Computed values

InAl2P2Sb(100) [I-4m2, tetragonal], 8.2 Å thick film; mBEEF; surface energy γ 0.70 J/m²
CuCd2InSe4(010) [Cm, monoclinic], 6.3 Å thick film; r2SCAN; surface energy γ 0.38 J/m²
ZnMoF6 [R-3], (11-20) surface, 5.2 Å film; PBEsol; surface energy γ 0.46 J/m²
Sc2Hf2N3(001) [C2/m, monoclinic], 10.8 Å thick film; r2SCAN; surface energy γ 1.77 J/m²
PdGeBi(100) [C2/m, monoclinic], 8.8 Å thick film; r²SCAN+rVV10 (remark: doubtful: it includes the strain energy of another functional's geometry); surface energy γ 0.68 J/m²
Ca4PdAg(101) [P4/mcc, tetragonal], 9.5 Å thick film; SevenNet-0 (machine-learned potential); surface energy γ 0.35 J/m²
Ba2HgO2Br2(010) [C2/m, monoclinic], 4.2 Å thick film; mBEEF (remark: doubtful: it includes the strain energy of another functional's geometry); surface energy γ 0.33 J/m²
RhCo3Ni2Al6(001) [C2/m, monoclinic], 18.3 Å thick film; HSEsol (remark: doubtful: it includes the strain energy of another functional's geometry); surface energy γ 2.23 J/m²
GeS2 [Fdd2], (100) surface, 11.9 Å film; BEEF-vdW (remark: doubtful: it includes the strain energy of another functional's geometry); surface energy γ 0.40 J/m²
VMo2CrN4(11-20) [P-6m2, hexagonal], 5.5 Å thick film; HSE06 (remark: doubtful: it includes the strain energy of another functional's geometry); surface energy γ 2.64 J/m²
Pt3Cu2(10-11) [R-3m, rhombohedral], 9.4 Å thick film; LDA (remark: doubtful: it includes the strain energy of another functional's geometry); surface energy γ 2.55 J/m²
Nb4Mo3Cr [P4/mmm], (110) surface, 11.2 Å film; r2SCAN (remark: doubtful: it includes the strain energy of another functional's geometry); surface energy γ 2.66 J/m²
Ta5W4Pd(101) [P4/mmm, tetragonal], 12.7 Å thick film; HSE06 (remark: doubtful: it includes the strain energy of another functional's geometry); surface energy γ 3.37 J/m²
Ti3Ni3Ge2Si [P-62m], (10-10) surface, 10.7 Å film; HSE12s (remark: doubtful: it includes the strain energy of another functional's geometry); surface energy γ 2.43 J/m²
Mg2Rh3In(110) [P4/mmm, tetragonal], 8.9 Å thick film; rev-vdW-DF2 (remark: doubtful: it includes the strain energy of another functional's geometry); surface energy γ 1.67 J/m²
Ti4TaMn(010) [C2/m, monoclinic], 6.6 Å thick film; r2SCAN; surface energy γ 2.26 J/m²
LaYBC2(100) [I4mm, tetragonal], 5.6 Å thick film; WC (remark: doubtful: it includes the strain energy of another functional's geometry); surface energy γ 1.82 J/m²
CaCu4Zn4(101) [I4/m, tetragonal], 7.6 Å thick film; PBEsol; surface energy γ 1.25 J/m²
Mn5Al(100) [Cmmm, orthorhombic], 5.8 Å thick film; PBEsol (remark: doubtful); surface energy γ 2.79 J/m²
Zr2PdAl3(10-10) [P63/mmc, hexagonal], 13.9 Å thick film; GAM (remark: doubtful: it includes the strain energy of another functional's geometry); surface energy γ 2.30 J/m²
MnNi2Zn [Fm-3m], (110) surface, 8.0 Å film; CHGNet 0.3.0 (machine-learned potential); surface energy γ 1.03 J/m²
ZrRuIrAl [F-43m], (110) surface, 8.8 Å film; SG4; surface energy γ 2.50 J/m²
NbMnAs(10-10) [P-62m, hexagonal], 22.3 Å thick film; r2SCAN (remark: not the ground state; doubtful); surface energy γ 1.37 J/m²
Ta2Pd(010) [Fmmm, orthorhombic], 12.8 Å thick film; rev-vdW-DF2 (remark: doubtful: it includes the strain energy of another functional's geometry); surface energy γ 2.59 J/m²
CaMgS2(001) [Cmcm, orthorhombic], 16.4 Å thick film; rev-vdW-DF2 (remark: doubtful: it includes the strain energy of another functional's geometry); surface energy γ 0.48 J/m²
Ce2Pd2Pb(100) [P4/mbm, tetragonal], 7.8 Å thick film; HSEsol (remark: doubtful: it includes the strain energy of another functional's geometry); surface energy γ 1.39 J/m²
TaCu2(11-20) [P6/mmm, hexagonal], 6.3 Å thick film; r²SCAN+SOC; surface energy γ 2.41 J/m²
Au2CuSn4 [C2/m], (001) surface, 17.6 Å film; HSE06 (remark: doubtful: it includes the strain energy of another functional's geometry); surface energy γ 0.55 J/m²
FeRhNi2(100) [I4/mmm, tetragonal], 7.1 Å thick film; PBEsol; surface energy γ 2.63 J/m²
Pt2Zn4AlSi [P-6m2], (11-20) surface, 10.4 Å film; PBEsol; surface energy γ 1.35 J/m²
RuIr3(11-20) [R-3m, rhombohedral], 6.7 Å thick film; PBEsol; surface energy γ 3.38 J/m²
Mg2Zn3SSe4(11-20) [R3m, rhombohedral], 6.0 Å thick film; HISS (remark: doubtful: it includes the strain energy of another functional's geometry); surface energy γ 0.48 J/m²